Simulation summary

With r2SCAN+rVV10, we obtain for Ba6Sn2NS (space group Fm-3m, #225) a states at the Fermi level of 0.79 per eV per atom.
Calculations on Ta6W (space group R-3, #148) with r2SCAN yield a reflectance (450 nm) of 45 %, a reflectance (550 nm) of 43 %, a reflectance (633 nm) of 45 % and a reflectance (650 nm) of 47 %.
Calculations on TaPd3Au4 (space group C2/m, #12) with r2SCAN yield a permittivity at 633 nm (ε1) of 4.0 and a permittivity at 633 nm (ε2) of 27.
With r2SCAN+U, we obtain for CdIn2UCl8 (space group P2/m, #10) a formation energy of -1.49 eV per atom.
Calculations on Mg2AgGa7 (space group P-4m2, #115) with r2SCAN yield an interband ε2 (0.5 eV) of 50, an interband ε2 (0.75 eV) of 52, an interband ε2 (1 eV) of 50, an interband ε2 (1.25 eV) of 35, an interband ε2 (1.5 eV) of 36 and an interband ε2 (2 eV) of 36.
Calculations on PrZn3As3 (space group P63/mmc, #194) with r2SCAN yield a distance to the next valence band of 0.00 eV.
Calculations on NaSr3Gd(PO4)3F (space group P-3) with r2SCAN yield a site moments (Gd) of 6.90 μB.
With r2SCAN + SOC, we obtain for CsK3Cu2As2 (space group Pm) a r2SCAN gap with the coupling of 1.10 eV.
Calculations on ScTlPo2 (space group R-3m) with r2SCAN+rVV10 yield a mean Bader charge (Sc) of 1.62 e, a mean Bader charge (Tl) of 0.43 e and a mean Bader charge (Po) of -1.03 e.
With r2SCAN, we obtain for Hf3C2N (space group Immm) a mean interband ε2 from 800 to 2500 nm of 4.9.
Calculations on ScTaB3 (space group Cmcm, #63) with r2SCAN yield a mean interband ε2 from 800 to 2500 nm of 17.
Calculations on ScPtCu2 (space group Pmmn) with r2SCAN yield a formation energy of -0.61 eV per atom.
Calculations on Li4SiSe4 (space group Cmcm, #63) with r2SCAN yield a volume of 21.3 Å³ per atom.
Calculations on BaLaCdTaO6 (space group Cm, #8) with r2SCAN yield a mean Bader basin volume (Ba) of 22.0 Å³, a mean Bader basin volume (La) of 19.2 Å³, a mean Bader basin volume (Cd) of 13.7 Å³, a mean Bader basin volume (Ta) of 8.9 Å³ and a mean Bader basin volume (O) of 13.4 Å³.
With r2SCAN, we obtain for YPdCu4 (space group P-6m2, #187) a nearest neighbours (Cu–Cu) of 2.46 Å, a nearest neighbours (Pd–Cu) of 2.56 Å and a nearest neighbours (Y–Pd) of 2.90 Å.
Calculations on Ti3Ni2Pd2As4 (space group Pm, #6) with r2SCAN yield an electrons per atom (filled shells, As 4s) of 1.6, a band centre from the Fermi level (filled shells, As 4s) of -12.19 eV, an electrons per atom (filled shells, As 4p) of 3.8 and a band centre from the Fermi level (filled shells, As 4p) of -4.36 eV.
Calculations on RaZn2Si2O7 (space group Cmcm, #63) with HSE06 yield a calculated least direct gap of 5.21 eV, a calculated band gap with spin-orbit coupling of 4.99 eV and a calculated least direct gap with spin-orbit coupling of 5.21 eV.
With r2SCAN+rVV10, we obtain for K2CeSc2S6 (space group C2/m, #12) a distance to the next valence band of 0.00 eV.
Calculations on La2Ni2I (space group P-6m2, #187) with r2SCAN+rVV10 yield a plasma frequency of 2.38 eV, a rms Fermi velocity of 2.54 ×10⁵ m/s, a resistivity times mean free path of 23.0 ×10⁻¹⁶ Ω m², a lowest plasma frequency of 1.45 eV, a highest plasma frequency of 2.72 eV and a resistivity times mean free path along best axis of 17.7 ×10⁻¹⁶ Ω m².
Calculations on MgMoFe4 (space group F-43m, #216) with r2SCAN + SOC yield an orbital moments (spins along a, Mo) of -0.005 μB and an orbital moments (spins along a, Fe) of 0.042 μB.
With r2SCAN, we obtain for Pd3In (space group Pmmn, #59) a unscreened plasma energy of free electrons of 5.50 eV, a least unscreened plasma energy over polarisations of 5.34 eV, a plasmonic quality −ε1/ε2 at 633 nm of 0.47, a sunlight absorbed by an opaque piece of 35 %, a daylight through a 10 nm film of 28 % and a width of hyperbolic range of 0.00 eV.
With r2SCAN+rVV10, we obtain for KBi (space group P21/c, #14) a mean Bader basin volume (K) of 24.4 Å³ and a mean Bader basin volume (Bi) of 54.5 Å³.
Calculations on Cs2Hg2ThS5 (space group P2/c, #13) with r2SCAN+rVV10 yield a volume of 30.5 Å³ per atom.
With r2SCAN, we obtain for NiCu (space group Pmmn, #59) a site moments (Ni) of 0.52 μB.